DFT results

Task: estimate the LDA result for CsHgSbSe3 (Cmc21) (+2% biaxial strain in the (100) plane).
Answer: unit-cell parameter a 4.172 Å, cell parameter along the b axis 15.55 Å, cell parameter along the c axis 11.33 Å, ρ 6.259 g/cm3, average nearest-neighbor distance 2.778 Å and shortest Cs–X distance (X in the first shell) 3.557 Å